Calculated properties

We ran r²SCAN on ZrB2 (space group P6/mmm) (AlB2-type structure, in tension along [2-1-10], other stresses relaxed) (remark: not checked against measurements; approximate; only a few wavevectors were tested) and found that its critical true stress σc (elastic instability occurs first) is 41.7 GPa and its critical engineering tensile strain εc for the first lattice instability is 10.6 %.